Computed values

crystal; space group; case; theory; remark; surface formation energy [J m-2]
CsCl-type MnV(110) surface; -; 6.0-Å-thick slab; DFT (PBE); doubtful: it includes the strain energy of another functional's geometry; 3.17
Al2B2As3Sb; Cm; (010) surface, 7.4 Å film; PBEsol+D3(BJ); doubtful: it includes the strain energy of another functional's geometry; 1.02